Q: What does r2SCAN on r2SCAN+rVV10 geometries give for a surface Mg atom (bonded to 5 O, and to Cl of the adsorbate; 0.1 Å above the adsorbate-free surface's top heavy atom; one of 4 alike) beside intact adsorbed SiCl4 on pristine MgO(100) (surface coverage 0.71 nm⁻²) (remark: a bond of the surface opens)?
A: The ground-state QTAIM charge of Mg is 1.68 e and the Q_Bader of Mg (final state, incl. core-hole charge) is 2.27 e.

Q: What does DFT-r2SCAN give for diffusion of interstitial Mg in tungsten carbide (space group P-6m2)?
A: The q_Bader(Mg) at the transition state is 1.48 e, the magnetic moment of Mg at the transition state is 0.0 Bohr magnetons, the transition-state relaxation volume is 14.7 Å3, the closest Mg-C contact in the saddle-point configuration is 1.97 angstrom and the closest Mg-W contact in the saddle-point configuration is 2.24 angstrom.

Task: estimate the DFT-r2SCAN result for Mg on Zr's site next to interstitial H in monoclinic ZrO2 (space group P21/c) (charge -1, atom: Mg with 7 O at 2.07 to 2.54 Å and 1 H at 2.11 Å, part of the defect).
Answer: Mg Bader charge q (ground state) 1.71 e

Task: estimate the DFT-r2SCAN result for a Mg-for-Hf substitution in monoclinic hafnia (space group P21/c) (charge 0, atom: Mg with 7 O at 2.03 to 2.33 Å, part of the defect).
Answer: Mg Bader charge q (ground state) 1.71 e

Task: estimate the DFT-r2SCAN result for substitutional Mg on the Al sublattice at an anti-phase boundary on (112) in nickel monoaluminide (space group Pm-3m) (1/2[11-1] translation across the fault plane).
Answer: net atomic charge of Mg from Bader analysis, site nearest the fault plane 1.58 e, nearest-neighbor distance of Mg on the site nearest the fault plane 2.501 angstrom, Bader charge on Mg in the bulk-like region far from the fault 1.60 e, shortest interatomic distance to Mg at a site far from the fault 2.542 angstrom and relaxation volume far from the fault 3.1 Å3

Task: estimate the DFT-r2SCAN result for substitutional Mg on the Ru site at the maximum of the generalized stacking fault energy (GSFE) curve for 1/3[-12-10] slip on the (10-10) plane in ruthenium metal (space group P63/mmc).
Answer: net atomic charge of Mg from Bader analysis, site nearest the fault plane 1.60 e, nearest-neighbor distance of Mg on the site nearest the fault plane 2.561 angstrom, Bader charge on Mg in the bulk-like region far from the fault 1.60 e, shortest interatomic distance to Mg at a site far from the fault 2.688 angstrom and relaxation volume far from the fault 2.5 Å3

Q: What does DFT-r2SCAN give for a defect pair of a Sn-for-In substitution and a Mg-for-Zn substitution in IGZO (space group P2/m) (Ga and Zn ordered in rows, charge +1, on the In site with 6 O at 2.17 to 2.23 Å, atom: Mg with 5 O at 1.96 to 2.19 Å, part of the defect)?
A: The Mg Bader charge q (ground state) is 1.67 e.

Q: What does DFT-r2SCAN give for Mg_Ga at the ISF on the (111) plane in gallium(III) nitride (space group F-43m) (net charge -1 e)?
A: The net atomic charge of Mg from Bader analysis, site nearest the fault plane is 1.70 e, the nearest-neighbor distance of Mg on the site nearest the fault plane is 2.033 angstrom, the Bader charge on Mg in the bulk-like region far from the fault is 1.69 e and the shortest interatomic distance to Mg at a site far from the fault is 2.031 angstrom.